1. GaBNP in P3m1, No. 156, (0001) biaxial strain, ε = -2.4%: optB88-vdW calculated lowest direct bandgap 0.655 eV
2. TiRhCu₄ in F4̄3m, No. 216: DFT (PBEsol) lowest optical-branch frequency at the BZ center (negative for an imaginary mode) 91.33 cm^-1, EPC constant λ 0.305, electron mean free path (EMFP) at 300 K 4.315 nm
3. Mg₂CdZnSe₄ in Amm2, No. 38: r2SCAN+rVV10 reciprocal of the direction-averaged inverse hole effective mass 0.461 mₑ
4. YScGaN3 in P3m1: PET-OMat-S (machine-learned potential) lowest optical-branch frequency at the BZ center (negative for an imaginary mode) 77.18 cm^-1
5. ScTaO4 in Cmmm: DFT-LDA average volume per atom 11.6 Å³ per atom
6. CaMgO₂ in Pmmn, No. 59, (001) biaxial strain, ε = +1.6%: r2SCAN+D3(BJ)-ATM lowest optical-branch frequency at the BZ center (negative for an imaginary mode) -26.66 cm^-1, average high-frequency dielectric constant 3.375, directionally averaged long-wavelength refractive index 1.837
7. LaScPt₂Zn in I4̄m2, No. 119, (001) biaxial strain, ε = -1.5%: DFT (r2SCAN) average volume per atom 20.6 Å³ per atom
8. InSb, under uniaxial strain of +1% in the [110] direction: HISS calculated lowest direct bandgap 0.680 eV, elastic strain energy 0.805 meV/atom, uniaxial stress (tension positive) 0.765 GPa; vs observed: unstrained InSb (sphalerite, F-43m): band gap 0.17 eV (300 K, direct)
9. Cd3SSeTe in Imm2: DFT-LDA reciprocal of the direction-averaged inverse hole effective mass 0.131 mₑ
10. Cu₂Si in R3̄m, No. 166: DFT (PBEsol) calculated band gap Eg 0.00 eV
11. In2Ga2BAs5 in I-4m2, +3% uniaxial strain along [110]: DFT (PBEsol) lowest optical-branch frequency at the BZ center (negative for an imaginary mode) 43.38 cm^-1
12. TiAu₅ in Cmmm, No. 65, pressure: 5 GPa: CHGNet 0.3.0 (machine-learned potential) average volume per atom 17.0 Å³ per atom
13. HfTi4S10 in C2/m: r2SCAN+rVV10 minimum first-shell distance around S 2.402 Å, longest center-to-vertex distance in the S coordination polyhedron 2.527 Å
14. Ca2VO3 in Immm, -0.8% uniaxial strain along [010]: vdW-DF-cx total magnetic moment per atom 0.00 μ_B/atom
15. corundum-type Ga₂O₃: TASK calculated lowest direct bandgap 4.811 eV; vs observed: smallest direct gap 5.3 eV (α (corundum))
16. Ba₃MgO₄ in Pm3̄m, No. 221: DFT (r2SCAN) (remark: doubtful: the cell and its end members may not have kept one structure) E_mix (ref. MgO and BaO, both Fm3̄m) 398.5 meV/atom
17. Ge7Si3 in R3m, +0.8% biaxial strain in the (11-20) plane: GFN1-xTB (tight binding) average volume per atom 23.9 Å³ per atom
18. InGaAl₃P₅ in Imm2, No. 44, (001) biaxial strain, ε = -0.5%: DFT (r2SCAN) average volume per atom 21.3 Å³ per atom
19. Co₂HfSi₂ in I4/mmm, No. 139, (100) biaxial strain, ε = +1.5%: optB88-vdW average volume per atom 13.6 Å³ per atom
20. CrTiSi₂C₄ in P3m1, No. 156: BLYP density of electronic states g(E) within roughly 0.2 eV on either side of the Fermi level 0.234 states/eV per atom, spin polarization near the Fermi level 18.00 %, maximum atom-resolved spin moment 1.946 μB
21. CaAl2C2 in P-3m1: hybrid DFT (HSE06) calculated lowest direct bandgap 2.784 eV
22. Ga₃SbS₃ in Cm, No. 8: DFT (PBEsol) polycrystalline shear modulus in the Voigt-Reuss-Hill approximation 17.83 GPa, Young's modulus (Voigt–Reuss–Hill average) 45.29 GPa, Poisson's ratio (Hill) 0.270, longitudinal acoustic velocity (polycrystalline average) 3.722 km s⁻¹, transverse sound velocity vt of the polycrystalline aggregate 2.089 km s⁻¹, Debye characteristic temperature from elastic data 237.3 K
23. Nb₃P₂ in P4/mbm, No. 127: hybrid DFT (HSE06) density of electronic states g(E) within roughly 0.2 eV on either side of the Fermi level 0.512 states/eV per atom
24. Na₃PSe₃S in R3m, No. 160: DFT (r2SCAN) average volume per atom 23.7 Å³ per atom